* KCa2Cd2Sb3 (potassium calcium cadmium antimonide) (space group Pnma): r2SCAN + SOC valence spin splitting 0.00 meV, valence spin splitting coefficient α 0.00 eV Å, conduction spin splitting 0.00 meV, conduction spin splitting coefficient α 0.00 eV Å
* FrSbCl6 (space group C2/c): r2SCAN + SOC valence spin splitting 0.00 meV, valence spin splitting coefficient α 0.00 eV Å, conduction spin splitting 0.00 meV, conduction spin splitting coefficient α 0.00 eV Å
* Na3AlS3 (sodium aluminum sulfide) (space group P21/c): r2SCAN + SOC valence spin splitting 0.00 meV, valence spin splitting coefficient α 0.00 eV Å, conduction spin splitting 0.00 meV, conduction spin splitting coefficient α 0.00 eV Å
* PbAu2F8 (lead gold fluoride) (space group I422): r2SCAN + SOC valence spin splitting 48 meV, valence spin splitting coefficient α 0.17 eV Å, conduction spin splitting 5 meV, conduction spin splitting coefficient α 0.15 eV Å